1. YNiCuZn (R3m, #160), uniaxially strained by +2% along [11-20], zero transverse strain: DFT (r2SCAN) nearest-neighbor distance averaged over all atoms 2.521 angstrom, shortest Ni–X distance (X in the first shell) 2.437 angstrom, largest Ni–ligand distance in the first coordination shell 3.023 angstrom
2. InAl3N2P2 (Cmm2, #35), in the InAl3N2As2 lattice: DFT (PBEsol) nearest-neighbor distance averaged over all atoms 2.112 angstrom, average P-site bond length (4 nearest neighbors) 2.449 angstrom
3. Ni9AuSn2 (P4/mmm), on the lattice of Ni9InSn2: DFT (PBEsol) nearest-neighbor distance averaged over all atoms 2.593 angstrom, average Au-site bond length (12 nearest neighbors) 2.592 angstrom
4. RbCdInI4Br2 (C2, #5), +1.5% biaxial (001) strain at constant perpendicular cell length: hybrid DFT (HSE06) nearest-neighbor distance averaged over all atoms 2.917 angstrom, shortest I–X distance (X in the first shell) 2.921 angstrom, largest I–ligand distance in the first coordination shell 3.029 angstrom
5. RuPdNi2B2 (Fmm2), -2.4% biaxial strain in the (010) plane, other dimensions held: DFT (r2SCAN) nearest-neighbor distance averaged over all atoms 2.172 angstrom, shortest Pd–X distance (X in the first shell) 2.239 angstrom, largest Pd–ligand distance in the first coordination shell 2.782 angstrom
6. PbSrSc4O8 (P-31m, #162), in the BaSrSc4O8 lattice: hybrid DFT (HSE06) nearest-neighbor distance averaged over all atoms 2.076 angstrom, average Pb-site bond length (12 nearest neighbors) 3.200 angstrom
7. KFeO3 (Pm-3m, #221), 120° spin spiral: DFT (PBEsol) nearest-neighbor distance averaged over all atoms 2.046 angstrom
8. 2H-GeC, -2.25% biaxial (0001) strain at constant perpendicular cell length: DFT (PBEsol) nearest-neighbor distance averaged over all atoms 1.939 angstrom, shortest C–X distance (X in the first shell) 1.939 angstrom, largest C–ligand distance in the first coordination shell 1.968 angstrom